Simulation summary

BaSrTi2O6 (space group P4/mmm), -1.5% uniaxial strain along [001] by PBE → strain energy 2.397 meV atom⁻¹, uniaxial stress (tension positive) -3.929 GPa
ZnPb3 (space group P63/mmc, #194) by r²SCAN → heat of formation 0.16 eV/atom
CsMgBi (space group P4/nmm) by LDA → compression modulus 22 GPa
ordered ZnSe0.5Te0.5 (space group P3m1, #156), under biaxial strain of +1.5% in the (11-20) plane by PBE (remark: without LO-TO splitting) → highest Γ-point phonon frequency 188 cm-1